Computed values

| formula | symmetry | system | method | result |
|---|---|---|---|---|
| 2H-SiC | P6$_3$mc | substitutional vanadium on the silicon site | the study of a defect in HSE06 (with r2SCAN's lattice and size correction) | defect's donor level by HSE06, below the conduction-band bottom 2.19 eV; defect's acceptor level by HSE06, above the valence-band top 1.90 eV; defect's deepest level by HSE06, from the nearer band edge 1.26 eV |
| Zr$_{63}$Zn | Im-3m | - | DFT-r2SCAN | energy of formation 0.1 eV/atom |